Calculated properties

At the MS0 level, InBi [P2/m] (P2/m order with 42% unlike pairs) (remark: doubtful: it includes the strain energy of another functional's geometry) shows an energy measured from that of the P2/m ordering with an unlike-pair fraction of 50% of 13.10 meV per atom.